Compound & Symmetry & System & Functional & Remark & Result \\
\hline
Ca2MgRh3 & P63/mmc & (10-10) surface, 4.7 Å film & r²SCAN & - & DOS within ~0.2 eV of EF 0.946 states/eV per atom \\
CCrNW & P3m1, no. 156 & - & SCAN+rVV10 & - & DOS within ~0.2 eV of EF 0.522 states/eV per atom; mean Fermi velocity ⟨vF⟩ 3.521 10⁵ m/s \\
Ag2Cu3 & R-3m, no. 166 & - & vdW-DF-cx & - & DOS within ~0.2 eV of EF 0.283 states/eV per atom \\
Fe3Pt2Ni & C2/m & (100) surface, 12.8 Å film & TASK & - & DOS within ~0.2 eV of EF 0.624 states/eV per atom; spin polarisation near the Fermi level -52.61 %; largest atomic spin magnetic moment 3.346 Bohr magnetons \\
Ca4Sr3 & I4/mmm, no. 139 & - & WC & - & DOS within ~0.2 eV of EF 1.198 states/eV per atom \\
OZr3 & R-3c, no. 167 & - & HSE & - & DOS within ~0.2 eV of EF 0.249 states/eV per atom \\
HfN5Nb4 & I4/m, no. 87 & - & r²SCAN & - & DOS within ~0.2 eV of EF 0.309 states/eV per atom \\
CoTa2(1 0 0) slab & I4/mcm, no. 140 & thickness t = 12.1 Å & r²SCAN+rVV10 & - & DOS within ~0.2 eV of EF 0.956 states/eV per atom \\
SnTe3(1 0 0) slab & P4/nmm, no. 129 & thickness t = 6.6 Å & PBEsol+D3 & - & DOS within ~0.2 eV of EF 0.357 states/eV per atom \\
C4NZr5(0 1 0) slab & Immm, no. 71 & thickness t = 4.6 Å & GGA-PBEsol & - & DOS within ~0.2 eV of EF 0.306 states/eV per atom \\
As2MgPd7Sb2(1 0 0) slab & C2/m, no. 12 & thickness t = 8.1 Å & v2-sregTM & - & DOS within ~0.2 eV of EF 0.389 states/eV per atom \\
Ti2As & - & (001) film, about 14 Å thick, with Zr for the outermost Ti & r²SCAN & - & DOS within ~0.2 eV of EF 0.893 states/eV per atom \\
CoRh & P-3m1, no. 164 & - & GGA-PBEsol & - & DOS within ~0.2 eV of EF 1.312 states/eV per atom; spin polarisation near the Fermi level -19.10 %; isotropic shear modulus μ (Hill approximation) 138.7 GPa; Young's modulus (Voigt–Reuss–Hill average) 352.8 GPa; single-crystal elastic constant C11 483.7 GPa; single-crystal elastic constant C12 163.0 GPa \\
Al5NiPdSr(1 0 0) slab & Imm2, no. 44 & thickness t = 10.1 Å & HSE & - & DOS within ~0.2 eV of EF 0.435 states/eV per atom \\
EuAuAs & P63/mmc & (11-20) surface, 6.6 Å film & HISS & - & DOS within ~0.2 eV of EF 0.082 states/eV per atom; spin polarisation near the Fermi level 70.88 %; largest atomic spin magnetic moment 6.970 Bohr magnetons \\
BaMg2AgGa & I4mm & (100) surface, 9.3 Å film & GGA-PBEsol & - & DOS within ~0.2 eV of EF 0.775 states/eV per atom \\
LaAu2ZnGa2 & P-3m1 & (11-20) surface, 8.8 Å film & HSEsol & - & DOS within ~0.2 eV of EF 0.510 states/eV per atom \\
alpha-Si2U(1 0 0) slab & - & thickness t = 7.7 Å & r²SCAN+SOC & - & DOS within ~0.2 eV of EF 2.431 states/eV per atom \\
Ca4In3 & R-3 & (11-20) surface, 14.5 Å film & r²SCAN & - & DOS within ~0.2 eV of EF 0.735 states/eV per atom \\
TaGeSb & P4/nmm & - & HSE & - & DOS within ~0.2 eV of EF 0.236 states/eV per atom \\
PtZn3 & - & film, in (100) orientation,, with a thickness of about 8 Å & rev-vdW-DF2 & doubtful & DOS within ~0.2 eV of EF 0.252 states/eV per atom \\
B2 CaHg(1 1 0) slab & - & thickness t = 10.5 Å & rev-vdW-DF2 & - & DOS within ~0.2 eV of EF 0.716 states/eV per atom \\
Nb2PdTe6 & C2/m, no. 12 & ultrathin sheet, number of layers: 1 & r²SCAN+D3(BJ) & - & DOS within ~0.2 eV of EF 0.258 states/eV per atom \\
C2N2Ti5V3(0 1 0) slab & Cm, no. 8 & thickness t = 3.4 Å & r²SCAN+rVV10 & - & DOS within ~0.2 eV of EF 0.890 states/eV per atom \\
Pt2TiZn2(0 0 1) slab & C2/m, no. 12 & thickness t = 8.8 Å & LDA & - & DOS within ~0.2 eV of EF 0.548 states/eV per atom \\
PdPt3W2(1 1 0) slab & Pmm2, no. 25 & thickness t = 9.0 Å & vdW-DF2 & - & DOS within ~0.2 eV of EF 0.582 states/eV per atom \\
AlGePt4Sc2(0 1 0) slab & Amm2, no. 38 & thickness t = 8.8 Å & HSE & - & DOS within ~0.2 eV of EF 0.304 states/eV per atom \\
Ga2Ir3La3(0 1 0) slab & Cmcm, no. 63 & thickness t = 11.8 Å & HSE & - & DOS within ~0.2 eV of EF 0.401 states/eV per atom \\
Ti2WMoC4 & C2/m & - & r²SCAN & - & DOS within ~0.2 eV of EF 0.313 states/eV per atom \\
NiTi2W(1 1 0) slab & P4/mmm, no. 123 & thickness t = 8.8 Å & TM & - & DOS within ~0.2 eV of EF 1.222 states/eV per atom \\
Ni5Si & Cmmm & (010) surface, 15.3 Å film & GGA-PBEsol & - & DOS within ~0.2 eV of EF 1.165 states/eV per atom; spin polarisation near the Fermi level -23.80 %; largest atomic spin magnetic moment 0.227 Bohr magnetons \\
CoFeRh2(1 0 0) slab & I-4m2, no. 119 & thickness t = 3.6 Å & BLYP & - & DOS within ~0.2 eV of EF 1.616 states/eV per atom; spin polarisation near the Fermi level -30.01 %; largest atomic spin magnetic moment 3.177 Bohr magnetons \\